Simulation summary

| crystal | symmetry | system | theory | result | experimental value |
|---|---|---|---|---|---|
| Nb2Ta2Hf3N7 | R3m | - | DFT (LDA) | density of states within about 0.4 eV of the Fermi energy 0.372 states/eV per atom | - |
| simple cubic Ge | - | - | DFT-PBE | density of states within about 0.4 eV of the Fermi energy 0.480 states/eV per atom | - |
| Fe | I4/mmm | - | DFT-PBE | density of states within about 0.4 eV of the Fermi energy 1.268 states/eV per atom; maximum local spin moment 1.562 μB | Fe (γ, Fm-3m): ordered moment = 0.7 μB (for Fe, neutron diffraction) |
| NbPBr | P-6m2 | - | PBE+D3(BJ) | density of states within about 0.4 eV of the Fermi energy 0.684 states/eV per atom | - |
| Zr3CN2 | C2/m | C2/m-type order, 44% pairs of dissimilar atoms | DFT-PBEsol | density of states within about 0.4 eV of the Fermi energy 0.280 states/eV per atom | - |
| LiGaVS4 | Imma | +1% biaxial strain in the (100) plane | DFT-PBEsol | density of states within about 0.4 eV of the Fermi energy 0.453 states/eV per atom; spin polarisation in the vicinity of the Fermi level 64.28 %; maximum local spin moment 0.952 μB; strain energy 1.252 meV per atom; average in-plane normal stress (+ tensile, − compressive) 1.032 GPa | - |
| AgS | C2/c | - | LAK | density of states within about 0.4 eV of the Fermi energy 0.375 states/eV per atom | - |
| NaCl-type HgS | - | relaxed from the rocksalt structure | rev-vdW-DF2 | density of states within about 0.4 eV of the Fermi energy 0.377 states/eV per atom; E − E(Cmcm) -97.58 meV per atom | - |
| Sr2HfRuO6 | P4/mbm | +1% biaxial strain in the (001) plane | DFT-r2SCAN | density of states within about 0.4 eV of the Fermi energy 0.395 states/eV per atom; strain energy 2.598 meV per atom; average in-plane normal stress (+ tensile, − compressive) 3.323 GPa | - |
| Ga3In4N3Sb4 | Cm | at p = 1.5 GPa | DFT-r2SCAN | density of states within about 0.4 eV of the Fermi energy 0.124 states/eV per atom | - |
| V3Co4NiSi4 | Pm | -2.4% biaxial strain in the (001) plane | DFT-PBE | density of states within about 0.4 eV of the Fermi energy 0.923 states/eV per atom; spin polarisation in the vicinity of the Fermi level 3.85 %; maximum local spin moment 0.665 μB; strain energy 13.69 meV per atom; average in-plane normal stress (+ tensile, − compressive) -7.931 GPa | - |
| Ge3Si5C4 | Pm | -2.4% biaxial strain in the (100) plane | DFT-PBE | density of states within about 0.4 eV of the Fermi energy 0.189 states/eV per atom; average in-plane normal stress (+ tensile, − compressive) -4.766 GPa | - |